First-principles data

When C8H14O12Sr2 [P21/c] is calculated with r2SCAN+rVV10, the second-order elastic constant C11 is 66.3 GPa, the second-order elastic constant C12 is 24.0 GPa, the second-order elastic constant C13 is 34.1 GPa, the second-order elastic constant C22 is 62.4 GPa, the second-order elastic constant C23 is 24.9 GPa and the second-order elastic constant C33 is 86.1 GPa.
When VGe2 [Fddd] is calculated with r2SCAN (remark: metallic, and in good metals electrons carry most of the heat), the ratio of bulk modulus to shear modulus is 2.00, the P-wave velocity VP is 5.57 km s⁻¹, the shear wave velocity is 3.05 km s⁻¹, the mean acoustic wave velocity is 3.40 km s⁻¹, the Debye temperature is 404 K and the κph,min is 1.0 W/mK.